Calculated properties

1. WTe₂ in P6̄m2, two-dimensional structure, 2 layers thick: rVV10 average electron effective mass 0.32 m_e
2. BiBaLiI₆ in P312: DFT-PBEsol average electron effective mass 0.59 m_e
3. TiSiO₄ in I4₁/a: DFT (r2SCAN) (remark: doubtful) average electron effective mass 3.51 m_e
4. Al₅InAs₆ in C2: DFT (r2SCAN) (remark: doubtful) average electron effective mass 0.32 m_e
5. ZrCu₃NaTe₂S₂ in Cmm2: hybrid DFT (HSE06) (remark: doubtful) average electron effective mass 1.01 m_e
6. Mo3WOs2Te8 in P1: DFT-PBEsol (remark: doubtful: the gap is so narrow that the bands may be inverted) average electron effective mass 0.65 m_e
7. Sn₃HfO₈ in P2: OFR2 average electron effective mass 0.28 m_e
8. Sb₆Se₄S₂Te₃ in P1̄: rev-vdW-DF2 average electron effective mass 0.13 m_e
9. Al3In2GaSe6 in Cm: r²SCAN+D3(BJ) (remark: doubtful) average electron effective mass 0.45 m_e
10. ordered GaTe₀.₅S₀.₅ in C2/m, two-dimensional structure, 1L nanosheet: DFT (LDA) average electron effective mass 0.19 m_e
11. Sn₂SiSe₂S₂ in Cm: hybrid DFT (HSE06) (remark: doubtful: the cells may differ in a second way, such as a distortion that only some of them made, so their differences needn't come from the stated change) average electron effective mass 0.50 m_e
12. Li₂RbKTe₂ in P4mm: hybrid DFT (HSE06) average electron effective mass 0.25 m_e
13. YGaF6 in Fm-3m: DFT (r2SCAN) average electron effective mass 0.61 m_e
14. ordered Cd₀.₅Zn₀.₅S in Cm: DFT (r2SCAN) average electron effective mass 0.18 m_e
15. Ag6AsPS6 in R3: DFT-PBEsol average electron effective mass 0.45 m_e
16. GeO in Pca2₁, two-dimensional structure, 2 layers thick: hybrid DFT (HSE06) average electron effective mass 0.79 m_e